When Na21Sr2O(CN2)11(NH2) (P1) is calculated with derived from HSE06, and from the study of self-trapping (r2SCAN+rVV10, with the carrier's self-interaction removed), with any spin-orbit correction, the calculated Eg (incl. any SOC shift) − STH level depth is 2.06 eV.
When Sr₃GeO₄(O₂) (Pbcn) is calculated with derived from HSE06, and from the study of self-trapping (r2SCAN, with the carrier's self-interaction removed), with any spin-orbit correction, the calculated Eg (incl. any SOC shift) − STH level depth is 2.84 eV.
When Li₇MgSi₈O₇N₉ (P1) is calculated with derived from HSE06, and from the study of self-trapping (r2SCAN+rVV10, with the carrier's self-interaction removed), with any spin-orbit correction, the calculated Eg (incl. any SOC shift) − STH level depth is 3.50 eV.
When alpha-Ga₂O₃ (R3̄c) is calculated with derived from HSE06, and from the study of self-trapping (r2SCAN, with the carrier's self-interaction removed), with any spin-orbit correction, the calculated Eg (incl. any SOC shift) − STH level depth is 2.82 eV.
When Ac₂BeO₄ (P2₁/c) is calculated with derived from HSE06, and from the study of self-trapping (r2SCAN, with the carrier's self-interaction removed), with any spin-orbit correction, the calculated Eg (incl. any SOC shift) − STH level depth is 3.58 eV.
When NaInGeO4 (Pnma) is calculated with derived from HSE06, and from the study of self-trapping (r2SCAN, with the carrier's self-interaction removed), with any spin-orbit correction, the calculated Eg (incl. any SOC shift) − STH level depth is 2.26 eV.
When Si₁₆S₃₁ (P1) is calculated with derived from HSE06, and from the study of self-trapping (r2SCAN+rVV10, with the carrier's self-interaction removed), with any spin-orbit correction, the calculated Eg (incl. any SOC shift) − STH level depth is 1.42 eV.
We ran derived from HSE06, and from the study of self-trapping (r2SCAN, with the carrier's self-interaction removed), with any spin-orbit correction on K₆Si₂H₅S₄F (P1) and found that its calculated Eg (incl. any SOC shift) − STH level depth is 1.07 eV.
We ran derived from HSE06, and from the study of self-trapping (r2SCAN, with the carrier's self-interaction removed), with any spin-orbit correction on K₈Zn₈Mo₁₂O₄₇(O₂) (P1) and found that its calculated Eg (incl. any SOC shift) − STH level depth is 1.59 eV.
When CsGa₄O(OH)₃F₈ (Pm) is calculated with derived from HSE06, and from the study of self-trapping (r2SCAN, with the carrier's self-interaction removed), with any spin-orbit correction, the calculated Eg (incl. any SOC shift) − STH level depth is 1.93 eV.
When KVO₃ (Pbcm) is calculated with derived from HSE06, and from the study of self-trapping (r2SCAN, with the carrier's self-interaction removed), with any spin-orbit correction, the calculated Eg (incl. any SOC shift) − STH level depth is 2.98 eV.
When Na3CuAl4O8 (P1) is calculated with derived from HSE06, and from the study of self-trapping (r2SCAN, with the carrier's self-interaction removed), with any spin-orbit correction, the calculated Eg (incl. any SOC shift) − STH level depth is 1.23 eV.